Computed values

gas-phase dissociative ionization e⁻ + InBr3(OMe2) → InBr2(OMe2) + Br⁺ + 2 e⁻ by PBE0-D3(BJ)//ωB97X-D3(BJ) (remark: not checked against measurements) → minimum energy thermochemically required for the reaction at 0 K 15.12 eV